Ca-Co-Ir compound CaCoIr [Imma, No. 74] by DFT-r2SCAN => ρλ product along the least favorable axis 18.4 ×10⁻¹⁶ Ω m²
Ba-Mg-Ag-Sn compound Ba2MgAg4Sn3 [P-4m2, No. 115] by DFT-r2SCAN => intraband plasma frequency 3.88 eV, vF,rms 6.31 ×10⁵ m/s, product of resistivity and mean free path 21.7 ×10⁻¹⁶ Ω m², smallest principal plasma frequency 3.19 eV, ωp,max 4.19 eV, ρλ product along the best axis 18.8 ×10⁻¹⁶ Ω m²
Hf3Zr3AuSb2 [P-62m] by DFT-r2SCAN => formation energy -0.64 eV/atom
La-Mg-Ga compound LaMgGa3 [I-4m2, No. 119] by DFT-r2SCAN => electric field gradient Vzz at La 7.68 ×10²¹ V/m², EFG asymmetry parameter η at the La site 0.00, magnitude of the La quadrupole coupling constant 38.2 MHz, highest NQR transition frequency for La 8.20 MHz, electric field gradient Vzz at Mg -1.41 ×10²¹ V/m², EFG asymmetry parameter η at the Mg site 0.00